{"compound": "Ca4PSbO", "space_group": "I4mm", "method": "LDA", "hole effective mass mh* harmonically averaged over directions [m_0]": 0.305, "G_VRH [GPa]": 41.48, "Young's modulus (Voigt–Reuss–Hill average) [GPa]": 101.4, "C11 [GPa]": 134.2, "C12 [GPa]": 31.97}